Crystal & Space group & Functional & Remark & Result \\
\hline
K$_2$TlFe$_3$O$_6$ & P1, #1 & r²SCAN & - & formation energy -1.6 eV per atom \\
U$_9$B$_2$N$_9$ & C2/m, #12 & r²SCAN & - & largest local moment 1.57 μB; magnetization 0.00 T; absolute value of the spin polarization at E$_F$ 0.0 % \\
KNiO3 & P63/mmc & r2SCAN+U & - & formation energy -0.9 eV per atom \\
SrAg2SiS4 & I222 & an optimally tuned hybrid (PBE-based) & - & optimally tuned short-range exact-exchange fraction 30.0 %; second central moment of the Wannier function used in the tuning procedure 2.10 Å² \\
HfNb2Si & I-4 & r²SCAN & - & elastic modulus 201 GPa \\
CsNaMn2As2 & P4/nmm & r²SCAN & - & volume 25 Å^3/atom \\
Cs$_2$Pd$_3$Bi$_7$ & P6mm, #183 & r²SCAN & - & formation energy -0.3 eV per atom \\
LaLu$_2$Pt$_2$ & P3m1, #156 & GGA-PBEsol & - & formation energy -0.9 eV per atom \\
Bi2Sn2Se2S3 & Pnma & r2SCAN+rVV10 & - & calculated smallest direct gap 0.45 eV \\
Li$_3$FeN$_2$ & Ibam, #72 & HSE06 & - & formation energy -0.5 eV per atom \\
Co(OH)Cl & P6$_3$mc, #186 & r2SCAN+rVV10 & - & largest local moment 2.55 μB; magnetization 0.00 T; energy by which FM order is favored over the best competing order -5 meV per magnetic atom \\
NiAlCrO$_4$ & P2$_1$, #4 & r2SCAN+U & - & density 4.85 g/cm³; decomposition energy ΔE$_d$ (compound minus competing phases) 37 meV/atom \\
KAcF$_4$ & P-6, #174 & r²SCAN & - & net magnetization 0.0 Bohr magnetons per atom \\
GaTaO4 & I41/a & r²SCAN & - & formation energy -2.7 eV per atom \\
Li$_4$RhO$_4$ & P4$_2$/mnm, #136 & r²SCAN & - & largest local moment 1.44 μB; magnetization 0.36 T; energy by which FM order is favored over the best competing order 7 meV per magnetic atom \\
LiFe$_3$O$_5$ & C2/m, #12 & r2SCAN+U & the magnetic order is undecided & net magnetization 0.0 Bohr magnetons per atom \\